{"formula": "HfO2", "sg": "Pca21", "case": "Ta on Hf's site next to Y on Hf's site, charge -1, spin 1/2, about C1 symmetry, nucleus: Hf with 7 O at 1.99 to 2.25 Å, 3.93 Å from the atom with the most spin", "xc": "PBEsol on HSE06 geometries", "remark": "the electron may be partly the host's own", "N↑ − N↓ in the atom's Voronoi cell [electrons]": 0.008}
{"formula": "4H-SiC", "sg": "P63mc", "case": "Be on Si's site next to vanadium (V, which isn't a vacancy) on Si's site, 4H polytype, charge -2, spin 1/2, on the hexagonal site of Si and the quasi-cubic site of Si, about Cs symmetry, nucleus: Si with 4 C at 1.85 to 1.89 Å, 3.15 Å from the atom with the most spin, mean of 2 alike", "xc": "r²SCAN on HSE06 geometries", "N↑ − N↓ in the atom's Voronoi cell [electrons]": 0.008}